Calculated properties

Calculations on PtK2C2 (P-3m1) with GLLB-SC yield a calculated minimum direct band gap of 2.470 eV.

With HSE06@PBE, we obtain for LiCsH4SO5 (Cm) (under biaxial strain of +3% in the (001) plane, other dimensions fixed) a calculated minimum direct band gap of 5.825 eV.

Calculations on a sheet of CdZnCl4 (+2.4% biaxial strain in its plane) with HSE06@PBE yield a calculated minimum direct band gap of 5.195 eV.

With PBEsol, we obtain for Ti2SnPb3O9 (Cmmm) a calculated minimum direct band gap of 2.366 eV.

Calculations on Ag6CuLiO4 (C2) (biaxially strained by +1% in the (010) plane) with PBE (remark: doubtful: the gap is so narrow that the bands may be crossed or inverted) yield a calculated minimum direct band gap of 0.154 eV.

Calculations on PbHfBa2O6 (P4/mmm) (uniaxial strain ε = +1.5% along [100]) with RPBE yield a calculated minimum direct band gap of 0.556 eV.

Calculations on ordered Sn0.5Ge0.5Se0.125Te0.875 (Cm) (biaxially strained by -1.5% in the (100) plane) with HSE06@PBE yield a calculated minimum direct band gap of 0.535 eV.

Calculations on ZrOSe (P213) with HSE06 yield a calculated minimum direct band gap of 3.642 eV.